Calculated properties

According to DD-r2SCAN, Zn-site Li (LiZn) in IGZO in P2/m, no. 10 (cation-ordered phase, lowest-total-energy configuration at each defect charge) (remark: the supercell may bias an open shell's anisotropy; not checked against measurements) has a lowest eigenvalue of the elastic dipole tensor in charge state 0 (positive for lattice expansion) of -2.2 eV, an intermediate principal elastic dipole component, charge 0 (sign convention: positive = expansive) of -0.8 eV and a highest principal component of the elastic dipole tensor, P_max (charge state 0, positive for expansion of the host) of 0.9 eV.